Computed values

## gas-phase dissociation GeH3(NEt2) → GeH3 + NEt2
PBE0-D3(BJ)//ωB97X-D3(BJ) results
remark: not checked against measurements
bond dissociation energy at 0 K: 2.80 eV